DFT results

Crystal; Space group; Case; Functional; Remark; Result
amorphous Ga-Zn oxide (Ga:Zn = 5:1); -; "Ga atom (with a share of the trapped electrons; neighbours O at 1.88, 1.89 and 1.90 Å; nearest metal Ga at 2.51 Å; 2.52 Å from the defect) at interstitial H (charge -1; as a hydroxyl; nearest metals Zn at 2.5 Å, Ga at 2.5 Å, Ga at 2.5 Å, Ga at 2.6 Å and Ga at 2.8 Å)"; r2SCAN ΔSCF; "not checked against measurements; a learned potential made the glass; metals trap two of the electrons; includes a lasting rearrangement of the glass; without the cell's charged background, about 0.2 eV higher per unit of positive charge"; gallium 2p core-level binding energy minus its mean value in the film without defects -0.53 eV
bare (0001)-oriented titanium surface; -; "C atom (in C3H7O; bonded to 3 H and C; one of 2 alike) of reacted iPrOH (split into C3H7O (on Ti) and H (on Ti)), surface coverage 0.84 nm⁻²"; r2SCAN on r2SCAN+rVV10 geometries; other products may be lower; "ground-state QTAIM charge of C -0.01 e; net Bader charge of the core-ionized carbon atom, core-hole charge included -1.16 e; number of electrons gained by the adsorbate on core-hole formation from Bader analysis, which overestimates the charge transfer 0.36; max–min spread in initial-state C 1s chemical shifts among like atoms 0.15 eV"
α-quartz GeO2; P3121, #152; (Y_Ge–Y_Ge) defect complex, charge 0, atom: Y with 7 O at 2.10 to 3.02 Å, part of the defect; HSE06 ΔSCF on r2SCAN geometries; such values missed their lab check, which had only other elements; Y 3d core-level binding energy shift relative to substitutional Y on the Ge site in charge state -1 2.07 eV
clean Ge(001)-2×1, strained by −1.5% in its plane; -; reaction SiH3CH3(g) → SiH2CH3* + H* (dissociative adsorption) at the two atoms of one dimer (bare Ge and bare Ge), 2.48 nm² cell; rev-vdW-DF2//r2SCAN+rVV10; not checked against measurements; "pre-reaction adsorption energy, negative when bound -0.40 eV; E(product) − E(separated reactants) -1.20 eV"
(2×1) reconstruction of clean Si(001); -; "band of the rock of SiH2 bonded to C and Ge (mixed with the rock of CH3 bonded to Si; one mode per cell) at the reacting site after the step SiH3CH3(g) → SiH2CH3* + H* (at the two atoms of one dimer (bare Si and bare Ge)), in-plane cell area of 2.4 nm²"; GGA-PBEsol; "not checked against measurements; the product may have lower forms"; integrated IR absorption intensity per cell, polarised along the surface normal 0.8 km/mol
amorphous phase of In-Ga-Zn-O with 3:1:2 cation stoichiometry; -; "Zn atom (bonded to 4 O; 3.18 Å from the defect) at an O vacancy holding one H (charge -1; as H on metal; the missing O was bonded to 3 In and 1 Ga; nearest metals In at 2.0 Å, Ga at 2.1 Å, In at 2.2 Å, In at 2.2 Å and Zn at 3.3 Å)"; LAK on r2SCAN geometries; "such values missed their lab check; a learned potential made the glass; it may ionize in a larger cell; metals trap two of the electrons, and in HSE06 such forms are almost never as stable as charge +1"; ⁶⁷Zn C_Q 14.0 MHz
the aqueous cleavage of the Sn-O bond of Sn(OH)2F-OSn(OH)3 (a cluster model of SnO2) by acid hydrolysis with H3O⁺; -; 3 further explicit waters, etchant at 1 mol/L, hydrolysis; ωB97M-V/SMD//B3LYP-D4; "this method missed its lab check; includes the metal's uptake of water; the metal may hold too few waters; forms with a further bridge, which can be much lower, were left out"; "Gibbs energy change ΔG for forming the prereaction complex from the separated reactants at 25 °C -110.9 kJ/mol; free energy barrier to Sn–O bond breaking measured from the isolated reactants at 25 °C -60.4 kJ/mol"
the reaction Rh(acac)(cod)* → Rh(cyclo[CCH2CH2CHCHCH2CH2CH])(acac)* + H* on Rh(211) precovered with 7.3 CO per nm²; -; 1.78 nm² cell, acac: acetylacetonate, cod: 1,5-cyclooctadiene; RPBE//rev-vdW-DF2; the reactant is unbound in this method, so this means little; forward activation barrier from the adsorbed reactant 1.17 eV
hydroxylated rutile SnO2(110), with 4.7 terminal OH and 4.7 bridging OH per nm²; -; ordered monolayer of the aminosilane C12H29NSi (O-H* + R-SiMe2(NMe2) → O-SiMe2R* + HNMe2, R = octyl), areal density 2.33 nm⁻², 1-molecule supercell; optB88-vdW on rev-vdW-DF2 geometries; "not checked against measurements; sensitive to the slab's thickness"; reaction energy per molecule relative to the uncoated surface and gas-phase molecules (negative = favorable) -1.51 eV
cubic Y2O3; Ia-3, #206; Ti_Y center, Y sublattice position coordinated by 6 O atoms, mean separation 2.28 Å, total spin magnetization 0 μB (charge state +1), 1 μB (charge state 0); r²SCAN; such barriers missed their lab check, and real ones can be far lower; Marcus electron-capture barrier, q = +1 0.02 eV
NH2NH(ads) on F-precovered Ru(0001) with an F areal density of 11.8 × 10^14 cm⁻²; -; in-plane cell area 1.02 nm²; optB88-vdW//rev-vdW-DF2; the same calculation in rev-vdW-DF2 missed its lab check on clean surfaces; "formation energy referenced to gas-phase NH3 and H2 -0.01 eV; shift in adsorption energy vs. the clean surface (positive if weaker) -0.08 eV"
cubic BN (F-43m) with Si on 3.12% of the B sites (2.7×10²¹ cm⁻³); -; periodic array of neutral dopants, at the undoped r2SCAN lattice, no spin-orbit coupling; LAK on r2SCAN geometries; the same calculation in HSE06 missed its lab check; "optical mass m_opt of the unperturbed host bands filled to the same electron concentration 0.450 m0; unscreened plasma energy E_p for an equal density of conduction electrons in the frozen band structure of the undoped crystal 2.85 eV"
Ga-Zn-O in the amorphous phase (Ga:Zn at. ratio 1:2); -; O atom (bonded to 1 Ga and 3 Zn at 1.87 to 2.06 Å) (the lower in coupling of 2 such), no defects, quench #6; r²SCAN; "such values missed their lab check; a learned potential made the glass"; "¹⁷O C_Q -3.68 MHz; electric-field-gradient (EFG) asymmetry η 0.37"
V_Al near the Al2O3/Al0.25Ga0.75N(0001) interface; -; 3.4 Å into the Al0.25Ga0.75N from interface 1, the Ga face, (0001), of Al0.25Ga0.75N against Al2O3, at a site bonded to 4 N, Fermi level at the VBM of Al0.25Ga0.75N, against fcc Al; HSE; "one site in one model; a hybrid's energy for a metal is a doubtful reference; not checked against measurements"; "formation energy of the defect with charge q = 0 9.54 eV; formation energy of the defect with charge q = -1 10.93 eV; formation energy of the defect with charge q = -2 12.80 eV; formation energy of the defect with charge q = -3 15.29 eV"
single Mo adatom at a close-packed step on the Au(100) surface; -; -; r2SCAN+rVV10; "this method missed its lab check on metal adatoms; the adatom is metastable, as it's lower once it enters or rearranges the surface"; atomic adsorption energy at the ascending step edge, relative to the free atom (negative if bound) -3.446 eV
amorphous phase of In-Ga-Zn-O with 1:4:1 cation stoichiometry; -; O atom (neighbours Ga at 1.82 Å (which has 4 O), Ga at 1.88 Å (5 O), Zn at 2.06 Å (5 O)), pristine structure from quench run 8, 1 eV line broadening, absolute energy scale set by the measured peak of ZnO; r2SCAN with a full core hole; "not checked against measurements; a learned potential made the glass"; "O K-edge absorption intensity at the top of peak 1 of 2 (as a cross section) 1.20 Mb; O K-edge XANES peak height (absolute cross section, 2nd of 2 peaks) 1.00 Mb"
product complex of the gas-phase reaction Si(CH3)3(NHSi(CH3)3) + Si(NH2)(OSiH3)3 → Si(CH3)3(NH2) + Si(CH3)3(NHSi(OSiH3)3); -; "singlet; second reactant: a molecular model of an amino group on oxide; surface modeled: silicon oxynitride"; PW6B95-D3(BJ)//ωB97X-D3(BJ); not checked against measurements; ΔH_298 with respect to the isolated reactants -42.5 kJ/mol
one additional O atom incorporated in an amorphous NbN matrix; -; one cell, maximum saddle on the easiest long-range path, surrounding Nb at 1.97, 2.06, 2.10, 2.35 Å, zero-point energy excluded; PBEsol on rescaled r2SCAN geometries; "not checked against measurements; a most stable site has a host atom moved to another place, and a lower one may have been missed; for H in metallic glasses such barriers are mostly above the measured ones; a learned potential made the glass"; diffusion activation energy E_D 2.85 eV
bare Mo(110); -; band of the antisymmetric deformation of CH3 bonded to O (2 modes per cell) at the reacting site before the step OMe* → O* + CH3* (earlier: OMe is adsorbed alone), 1.1 nm² cell; r2SCAN+rVV10; such values missed their lab check in r2SCAN+rVV10; "intensity-weighted mean harmonic frequency 1466 cm⁻¹; harmonic frequency of the deuterated isotopologue (D replacing H) 1059 cm⁻¹"
cyclo[C(CH3)CH(SiI)CHCHCH] on Sc/Si-terminated (010)-oriented ScSi (axes chosen so that c < a < b); -; -; optB88-vdW//rev-vdW-DF2; "the same calculation in rev-vdW-DF2 missed its lab check; an adsorbate has partly split; some starts fell apart, so it may be short-lived"; formation energy referenced to gas-phase CH4, SiH4, HI and H2 4.43 eV
hydroxylated monoclinic ZrO2(001), with 7.5 bridging OH per nm²; -; "C atom (in C2H3O2; bonded to 3 H and C) of reacted acetic acid (split into C2H3O2 (on Zr) and H (on O)), coverage 0.93 per nm²"; PBEsol ΔSCF on r2SCAN+rVV10 geometries; "not checked against measurements; other products may be lower"; C 1s CLS vs. the C site with 3 H and one C as bonded neighbors in gas-phase AcOH -1.52 eV
HfZrO4; Pc; N on O's site next to Sc on Hf's site, polar orthorhombic phase, Hf and Zr in alternate (001) planes, charge +2, at a 3-fold site of O, C1 symmetry; r²SCAN; -; "⟨d(N–O)⟩ over 2 O neighbors of the defect N 1.464 Å; net spin magnetic moment 0 Bohr magnetons"
monoclinic HfO2; P21/c; Nb on Hf's site next to interstitial F, charge -1, spin 1/2, about C1 symmetry, nucleus: O with 1 Nb at 2.04 Å, 2 Hf at 2.09 to 2.15 Å and 1 F at 2.26 Å, 2.04 Å from the atom with the most spin; HSE; -; "¹⁷O A-tensor eigenvalue of smallest magnitude 4.83 MHz; principal component of A(¹⁷O) with the second-largest magnitude 5.85 MHz; ¹⁷O HFC principal value A_ii (greatest in magnitude) -7.52 MHz; core-polarization contribution to the ¹⁷O isotropic hyperfine coupling constant 1.71 MHz"
ZnSe (F-43m) with N replacing 3.12% of the Se atoms (6.9×10²⁰ cm⁻³); -; periodically repeated neutral dopants, lattice constants fixed at the undoped r2SCAN values, no SOC; TASK on r2SCAN geometries; not checked against measurements; "Fermi-surface band velocity as a fraction of the undoped band's, corrected for folding by the dopant superlattice 0.95; band-unfolding weight on the Fermi surface 95 %; proportion of the band's wavefunction weight on N sites at E = E_F 3.2 %; site-projected band weight at the Fermi surface (replaced atom, before doping) 2.4 %"
ZrO2:Eu (Pca2₁, 12.5% cation-site substitution, 3.12% of O sites vacant for charge balance); -; unstressed, one Zr28Eu4O62 special quasi-random structure, single-domain, long axis labelled 1, positive 3 along the polarization relative to the fluorite parent phase; GGA-PBEsol; "not checked against measurements; a more distorted form of the stress-free polar phase is lower"; "elastic constant C11 319 GPa; elastic constant C22 346 GPa; elastic constant C33 360 GPa; elastic constant C23 132 GPa; elastic constant C13 119 GPa; elastic constant C12 137 GPa"
(0001) surface of α-quartz SiO2 with 9.7 F per nm², then 0.7 HF per nm² adsorbed; -; surface area of 1.44 nm² per cell; r2SCAN+rVV10; a rebuilt layer, which a real surface needn't reach; "⟨q_Bader⟩ before modification, lifted surface O bonded to 1 added H -1.68 e; mean Bader charge of lifted surface O bonded to 1 H from the added atoms, after modification -1.45 e; ⟨d(O–Si)⟩ before modification (unbroken back bonds, lifted surface O bound to 1 added H) 1.611 Å; average length of the intact O–Si back bonds after surface modification (lifted surface O bonded to 1 added H) 1.600 Å"
elementary step Al(CH3)2ClI* → Al(CH3)ClI* + CH3* over Al/Cu-terminated η2-CuAl(001) with lattice axes ordered b < c < a; -; -; harmonic transition-state theory on rev-vdW-DF2; this method missed its lab check on barriers; "log10(k_f/s⁻¹) at 200 °C 2.4; log10(k_f/s⁻¹) at 300 °C 4.1; log10(k_f/s⁻¹) at 400 °C 5.2; 300 °C reverse rate constant per site at unit coverages, log10(k/s⁻¹) -0.8"
monoclinic HfO2(001) sandwiched between TiN(111) electrodes; -; "Hf atom (bonded to 5 O at 2.05 to 2.22 Å; 2.1 Å from the defect's centre; 2.8 Å into the monoclinic HfO2(001) from the electrode's outer plane) at an O vacancy (4.5 Å into the monoclinic HfO2(001) from the electrode's outer plane) in a stack"; LAK ΔSCF on r2SCAN geometries; "atoms' shifts narrowly missed their lab check; one small model of the interface; a final state screened by an electron from the metal, up to 1 eV under the poorly screened one; the oxide's binding energies are probably too high"; Fermi-referenced Hf 4f binding energy of the solid minus the vacuum-referenced value for HfF4 gas -8.89 eV
In-Zn-O in the amorphous phase (In:Zn at. ratio 2:1); -; "O atom (neighbours Zn at 1.97 Å (which has 4 O), In at 2.15 Å (4 O), In at 2.22 Å (6 O), In at 2.34 Å (6 O); 2.69 Å from the defect) at an O vacancy (charge +2; the missing O was bonded to 3 In; nearest metals In at 2.0 Å, In at 2.5 Å, In at 3.4 Å, In at 3.5 Å and In at 3.7 Å)"; r²SCAN; "such values missed their lab check; a learned potential made the glass; the sign means little, as η is near 1"; "¹⁷O C_Q 3.87 MHz; electric-field-gradient (EFG) asymmetry η 0.97"
adsorbed IrF3 on Ir(100); -; -; r2SCAN+rVV10//rev-vdW-DF2; the same calculation in rev-vdW-DF2 missed its lab check on binding energies; "harmonic Gibbs free energy of adsorption at 10 Pa and 200 °C -3.36 eV; harmonic Gibbs free energy of adsorption at 10 Pa and 300 °C -3.07 eV; harmonic Gibbs free energy of adsorption at 10 Pa and 400 °C -2.79 eV"
bare GaAs(110) surface; -; "Cl atom (in Cl5Si2; bonded to Si; one of 5 alike) of reacted Si2Cl6 (split into Cl5Si2 (on As) and Cl (on Ga)), surface coverage 0.74 nm⁻²"; HSE06 ΔSCF on r2SCAN+rVV10 geometries; "its lab check passed, but had no case like this; other products may be lower"; E_B(Cl 2p3/2) (adsorbate-free surface E_vac = 0, calibrated to one experimental line) 205.16 eV
the aqueous conversion of [Cd(C2H7O7P2)(H2O)4]⁺ (octahedral, singlet, ligand bound by 1 alcohol OH and 1 phosphoryl O, protonated at coordinated alcohol O and phosphoryl O ×3) to [Cd(C2H7O7P2)(H2O)5]⁺ (octahedral, singlet, ligand bound by 1 phosphoryl O, protonated at alcohol O and phosphoryl O ×3); -; "balanced by liquid water; ligand, in any protonation state: 1-hydroxyethane-1,1-diphosphonate"; r2SCAN-D4/SMD//B3LYP-D4 with no outer waters; not checked against measurements; standard Gibbs free energy change at 25 °C 2.6 kJ/mol